First-principles data

Task: estimate the PBE0-D3(BJ)/SMD//B3LYP-D4 result for Ge–O bond scission in GeCl(OH)2-OGeH3, a molecular model of GeO2, via acidic hydrolysis with H3O⁺ in water (associative pathway, 3 additional explicit waters, etchant concentration 1 mol/L) (remark: this method missed its lab check).
Answer: Gibbs energy of the reactant complex relative to the separated reactants (25 °C) 22.2 kJ/mol, Gibbs energy of the first transition state relative to the separated reactants (Ge-O forms and H transfer, 25 °C) 47.1 kJ/mol, Gibbs energy of the first intermediate relative to the separated reactants (adduct, 25 °C) 37.8 kJ/mol, Gibbs energy of the second transition state relative to the separated reactants (H transfer, 25 °C) 38.7 kJ/mol, Gibbs energy of the second intermediate relative to the separated reactants (adduct, 25 °C) 38.2 kJ/mol and Gibbs energy of the third transition state relative to the separated reactants (Ge-O breaks, 25 °C) 51.7 kJ/mol

Q: What does r2SCAN+rVV10 give for XeF2 adsorbed on amorphous Al2O3 with 7.2 OH per nm² (coverage 0.90 per nm², intact) (remark: one small patch, and a learned potential made the glass; the surface is metastable, as it has a lower form; at best metastable, as a reacted form is lower in r2SCAN+rVV10)?
A: The net Bader charge on the adsorbate is -0.04 e and the vacuum level shift on adsorption is -0.40 eV.

Q: What does r2SCAN ΔSCF on HSE06 geometries give for an O atom (bonded to 3 Al at 1.76 to 1.98 Å; 2.6 Å from the defect's centre; 2.0 Å into the amorphous Al2O3 from the interface) at interstitial H (charge +1; 1.5 Å into the amorphous Al2O3 from the interface) in a stack of orthorhombic Hf0.5Zr0.5O2(100) on amorphous Al2O3 (remark: atoms' shifts narrowly missed their lab check; one small model of the interface; the alloy is an ordered stand-in)?
A: The core-level O 1s binding-energy shift (relative to the same atom without the defect) is 0.25 eV.

Task: estimate the rev-vdW-DF2//r2SCAN+rVV10 result for the reaction O-H* + TiCl4 → O-TiCl3* + HCl on Cu native-oxide surrogate, Cu2O(100) with 5.6 bridging OH per square nanometer (1.43 nm² surface unit cell) (remark: r2SCAN+rVV10 missed its lab check on barriers; includes a rearrangement of the surface).
Answer: activation barrier (from the adsorbed state) 0.52 eV

Q: What does HSE06 give for the point defect Cu_Si in Si2N2O (Cmc21, #36) (charge -2, spin 1/2, about C1 symmetry, nucleus: N with 2 Si at 1.65 Å and 1 Cu at 1.89 Å, 1.89 Å from the atom with the most spin)?
A: The net p spin on the atom (in its PAW sphere) is 0.043 electrons.

Q: What does r2SCAN+rVV10//rev-vdW-DF2 give for the CH2CHCH + O → CH2CHC + OH reaction with all species adsorbed on Ir(211) (remark: not checked against measurements)?
A: The reaction energy (each species adsorbed separately) is -0.09 eV.

Task: estimate the LAK + defect scattering theory result for the point defect In_Al in Al3Sc (Pm-3m, #221) (remark: not checked against measurements).
Answer: residual resistivity in the dilute limit 0.662 μΩ cm per at.%

Task: estimate the harmonic transition-state theory on r2SCAN+rVV10//rev-vdW-DF2 result for the surface reaction CF3C(O)2CHC(CF3)O_ads → CHC(CF3)O_ads + CF3C(O)O_ads over Cu(111) (remark: the same calculation in rev-vdW-DF2 missed its lab check on barriers).
Answer: log10 of the forward rate constant in s⁻¹ (200 °C) 6.2, log10 of the forward rate constant in s⁻¹ (300 °C) 7.4, log10 of the forward rate constant in s⁻¹ (400 °C) 8.3 and log10 of the backward rate constant in s⁻¹ (300 °C, per site at unit coverages) 3.3

Q: What does optB88-vdW//rev-vdW-DF2 give for Ni(PF3)3* → Ni(PF3)2* + PF3* on Ni/Si-terminated NiSi(111) (remark: the same calculation in rev-vdW-DF2 missed its lab check; an earlier saddle may be higher)?
A: The activation barrier from the adsorbed reactant is 0.52 eV.

Task: estimate the r2SCAN on HSE06 geometries result for the point defect Sb_Ga in InGaZnO4 (P2/m, #10) (Ga and Zn ordered in rows, charge +1, spin 1/2, about Cs symmetry, nucleus: In with 6 O at 2.15 to 2.27 Å, 3.78 Å from the atom with the most spin) (remark: this charge is never the stable one; the isotropic part lacks core polarization).
Answer: isotropic ¹¹⁵In hyperfine coupling a 83.9 MHz and axial ¹¹⁵In hyperfine coupling b (A∥ = a + 2b) 2.28 MHz

Q: What does r2SCAN+rVV10 give for a freestanding (011)-oriented ZrO2 thin film 6 cation layers thick, cut from the ferroelectric orthorhombic Pca2_1 phase (polar axis: c, cell area: 38 Å², adsorbed H2O: 3 per face, H⁺ moved from positive to negative face: 1) (remark: not checked against measurements; sensitive to the arrangement of H)?
A: The vacuum level at the polarization's positive face minus that at its negative face is 0.28 eV.

Task: estimate the r2SCAN + T-matrix and Boltzmann transport result for the point defect W_i in zinc-blende Ge0.5Si0.5 (ordered cell, neutral defect density 1e20 cm⁻³) (remark: this method missed its lab check; the real, disordered material conducts heat much less well).
Answer: lattice thermal conductivity at 300 K (with only the defect's force-constant change, as if it had no mass) 57.5 W/(m K)